Simulation summary

GaN:Be (P63mc, [Be] = 2.7×10²¹ cm⁻³, 6.25% of Ga sites) (periodic charge-neutral doping, pristine r2SCAN lattice constants, SOC not included) was studied in TASK on r²SCAN geometries (remark: not checked against measurements), where its impurity scattering potential for holes (rms matrix element times cell volume) at q = 0.61 Å⁻¹ and 0.17 eV from the valence band edge equals 21 eV Å³.

the TiAl thermal ALD recipe (substrate: Al-terminated γ-TiAl(110), pulse order: Ti(CH3)Cl3, Al(CH3)2Cl, H2) (doses: 10 Pa for 2 s then 100 Pa for 10 s then 100 Pa for 10 s, with 5 s purges) was studied in a mean-field microkinetic model on optB88-vdW//rev-vdW-DF2 (worse than guessing on published processes) (remark: this model missed its lab check; growth from the precursor alone may be false; the model has no sink for the precursor's carbon, so any that stays limits growth; saturation is unsure, as dense layers rebuild the surface; no growth of TiAl, with solid C favoured; that may be false, as this functional puts deposition too far uphill; the precursor alone deposits more if its residues can form a compound), where its net growth per cycle (GPC) of Al at 400 °C equals 0.00 atoms/nm² and its net growth per cycle (GPC) of Ti at 400 °C equals 0.00 atoms/nm².

Within RPBE//rev-vdW-DF2, the reaction Ir(cyclo[C(CHCH3)CHCHCHCH])(cod)* → Ir(cod)* + cyclo[C(CHCH3)CHCHCHCH]* on Al/Ir-terminated IrAl(110) (cod: 1,5-cyclooctadiene) (remark: this method puts whole depositions too far uphill) is found to have a reaction energy for separately adsorbed reactants and products of -1.51 eV.

C2H5* dissociation to C2H4* + H* at the (111) surface of rhodium was studied in optB88-vdW//rev-vdW-DF2 (remark: not checked against measurements), where its reaction energy for separately adsorbed reactants and products equals -0.28 eV.